First-principles data

PBEsol on HSE06 geometries run on 4H-silicon carbide, complex of a vanadium dopant on a silicon site and a phosphorus dopant on a carbon site, 4H polytype, charge 0, spin 1, on the quasi-cubic site of C and the quasi-cubic site of Si, about C3v symmetry, nucleus: Si with 4 C at 1.84 to 1.93 Å, 2.69 Å from the atom with the most spin, mean of 3 alike finished: Voronoi atomic spin population ρ = 0.028 electrons
r2SCAN ΔSCF on r2SCAN+rVV10 geometries run on clean β-Si3N4(0001) surface, Hf atom (bonded to 3 N and C, and to 3 N of the surface) of intact adsorbed HfCp(NMe2)3, 0.67 nm⁻² coverage (remark: its lab check passed, but had no case like this; the surface is metastable, as it has a lower form; partly dissociated, with a bond stretched by over 18%; its calibration, in a metal, may not carry over; at best metastable, as a reacted form is lower; less sure, as electrons probably drifted into a level that the hole pulls down; less sure for a transition metal in a compound) finished: Hf 4f7/2 core ionization energy (relative to the vacuum level of the surface with no adsorbate, calibrated using one experimental peak) = 22.22 eV
hybrid DFT (HSE06) run on C_O with added H near the a-Al2O3/a-InGaZnO4 interface, in the amorphous InGaZnO4, 0.1 Å away from interface 2 (remark: one site in one model; shallow levels aren't counted; the passivant doesn't stay bonded at the defect; the defect moves or rebonds away from this site; includes a wider rearrangement of the stack; its depth differs with its charge) finished: q(EF = E_VBM), a-InGaZnO4 = 7 e, equilibrium charge state at EF = EC in a-InGaZnO4 = 3 e
binary-encounter-Bethe (BEB) theory on G0W0 levels//ωB97X-D3(BJ) run on gaseous Ge(dmamp), name: (1-dimethylamino-2-methyl-2-propoxo)germanium (remark: not checked against measurements) finished: position of the maximum in the electron ionisation cross-section = 70 eV
DFT (r2SCAN) run on amorphous 1:4:1 indium-gallium-zinc oxide, O atom (bonded to 3 Ga at 1.84 to 1.96 Å), pristine, quenched model 5 (remark: such values missed their lab check; a learned potential made the glass) finished: nuclear quadrupole coupling constant C_Q of ¹⁷O = 4.79 MHz, electric field gradient asymmetry parameter = 0.74
LAK on r2SCAN geometries run on amorphous 3:2:1 indium-gallium-zinc oxide, O atom (bonded to 2 In and 1 Ga; 3.18 Å from the defect) at an O vacancy holding one H (charge +1; as H on metal; the missing O was bonded to 4 In; nearest metals In at 2.0 Å, In at 2.2 Å, In at 2.2 Å, In at 2.3 Å and Ga at 3.3 Å) (remark: such values missed their lab check; a learned potential made the glass) finished: nuclear quadrupole coupling constant C_Q of ¹⁷O = 4.44 MHz
DD-PBE0 on HSE06 geometries run on α-quartz SiO2 [P3221], Ga on Si's site next to Mg on Si's site, charge 0, spin 1/2, about C1 symmetry, nucleus: O with 1 O at 1.33 Å and 1 Mg at 2.13 Å, part of the defect and with the most spin finished: ¹⁷O isotropic hyperfine coupling constant = -71.1 MHz, electron–nuclear dipolar coupling constant T for ¹⁷O (A∥ = A_iso + 2T) = -120 MHz, eQV_zz/h at the ¹⁷O nucleus = 18.5 MHz, Voronoi atomic spin population ρ = 0.701 electrons
DFT (r2SCAN) run on beta-gallium oxide [C2/m, no. 12], zinc-titanium pair (ZnGa–TiGa), ground-state configuration in each charge state (remark: not checked against measurements) finished: trace of the relaxation volume tensor for q = -1, EF at the VBM = 6.5 Å^3, relaxation volume for q = -1, EF at the CBM = -0.7 Å^3
DFT (r2SCAN) run on amorphous Ga-Zn-O with Ga:Zn = 1:2, O atom (bonded to 1 Ga and 3 Zn at 1.88 to 2.20 Å), pristine, quenched model 3 (remark: such values missed their lab check; a learned potential made the glass) finished: nuclear quadrupole coupling constant C_Q of ¹⁷O = 2.85 MHz, electric field gradient asymmetry parameter = 0.64
rev-vdW-DF2 run on reaction Ni(tmeda)Cl* + AlH(CH3)2Cl* → NiH(tmeda)Cl* + Al(CH3)2Cl* on Al-terminated Ni2Al3(10-11), tmeda: tetramethylethylenediamine (remark: this method puts whole depositions too far uphill) finished: reaction energy for separately adsorbed reactants and products = -0.03 eV
DFT (r2SCAN) run on amorphous Ga-Zn-O with Ga:Zn = 1:5, O atom (neighbours Zn at 1.94 Å (which has 3 O), Zn at 1.95 Å (4 O), Zn at 1.98 Å (4 O), Zn at 2.02 Å (4 O); 2.9 Å from the defect) at an O vacancy holding one H (charge 0; as H on metal; the missing O was bonded to 1 Ga and 2 Zn; nearest metals Ga at 1.6 Å, Zn at 1.9 Å, Zn at 1.9 Å, Zn at 2.9 Å and Ga at 3.2 Å) (remark: a learned potential made the glass; it may ionize in a larger cell; this form is never the stable one in HSE06) finished: local s spin magnetization inside the PAW sphere = 0.006 electrons, np↑ − np↓ within the atomic PAW sphere = 0.054 electrons
r2SCAN ΔSCF on r2SCAN+rVV10 geometries run on clean c-TaN(100) with a distorted structure, C atom (bonded to 3 H and Si; one of 3 alike) of intact adsorbed SiHMe3, 0.65 nm⁻² coverage (remark: its lab check passed, but had no case like this; the thin slab distorts; the surface is metastable, as it has a lower form; the slab is probably too thin, so it may be 0.4 eV off; at best metastable, as a reacted form is lower; the hole is probably overscreened in this small cell) finished: BE(C 1s) relative to the Fermi edge with single-line experimental calibration = 285.57 eV
DFT (r2SCAN) run on amorphous In-Zn oxide (In:Zn = 2:1), O atom (of a hydroxyl; neighbours Zn at 1.99 Å (which has 4 O), In at 2.15 Å (5 O), Zn at 2.32 Å (5 O); H at 0.987 Å; 0.99 Å from the defect) at interstitial H (charge +1; as a hydroxyl; nearest metals Zn at 2.3 Å, Zn at 2.4 Å, In at 2.7 Å, Zn at 2.9 Å and In at 2.9 Å) (remark: such values missed their lab check; a learned potential made the glass) finished: nuclear quadrupole coupling constant C_Q of ¹⁷O = -3.92 MHz, electric field gradient asymmetry parameter = 0.69
DFT (r2SCAN) run on cubic MgZn7Se8 [F-43m, no. 216], lead dopant on a magnesium site (PbMg), ordered phase of the alloy finished: number of unpaired electrons in the +2 charge state = 0.0, number of unpaired electrons in the +1 charge state = 1, number of unpaired electrons in the 0 charge state = 0.0, μ_Pb in the PAW sphere at defect charge state q = +1 = 0.10 μ_B
DFT (r2SCAN) run on Ge at the Ru(0001)/Ta-terminated WC-type TaN(0001) coincidence interface, areal solute density 1/1.01 nm⁻², commensurate 16:13 surface cells, θ = 13.9°, ε(TaN) = 2.2%, 2.2% (remark: this method missed its lab check; an idealized interface, with no sites tried inside the TaN; the host has moments that may be an artifact; the conductor would break within itself first) finished: solute-induced change in the work of separation per solute atom in the Rice-Wang model, solute on the TaN side after fracture (negative = embrittling) = -0.82 eV, ΔW_sep/A, solute on the TaN fracture surface = -0.13 J/m2
DFT (r2SCAN) run on cubic silicon [Fd-3m, no. 227], Zr_i at the interstitial-type Frank partial, Burgers vector 1/3⟨111⟩, line along ⟨110⟩, fault plane (111), core structure: 5/7 ring, with every atom fourfold, one defect per 15.4 Å of line (remark: this method missed its lab check) finished: binding energy to the dislocation (positive = attractive) at a Fermi level 0.16 eV above the VBM = 1.63 eV, binding energy to the dislocation (positive = attractive) at a Fermi level 0.42 eV above the VBM = 1.80 eV